First-principles data

Q: What does DFT (PBEsol) give for ordered Ba₀.₅Sr₀.₅ZrO₃ (space group Imm2) (uniaxial ε_[100] = +2%, ε⊥ = 0) (remark: doubtful)?
A: The directional harmonic mean hole mass ⟨1/mh*⟩⁻¹ is 2.447 m_0.